First-principles data

| compound | system | theory | remark | E_diss at 0 K [eV] |
|---|---|---|---|---|
| the gas-phase dissociation TaCl5(C2H4)⁻ → TaCl5⁻ + C2H4 | - | ωB97M-V//ωB97X-D3(BJ) | not checked against measurements | 0.42 |
| gas-phase dissociation SnCl2(NMe2)⁺ → SnCl(NMe2)⁺ + Cl | - | ωB97M-V//ωB97X-D3(BJ) | not checked against measurements; a structure keeps a stray imaginary mode | 2.08 |
| reaction SiCl2⁺(g) → SiCl⁺(g) + Cl(g) | - | ωB97M-V//ωB97X-D3(BJ) | not checked against measurements | 2.04 |
| reaction N2O⁺(g) → NO⁺(g) + N(g) | parent molecule: nitrous oxide | ωB97M-V//ωB97X-D3(BJ) | not checked against measurements | 1.51 |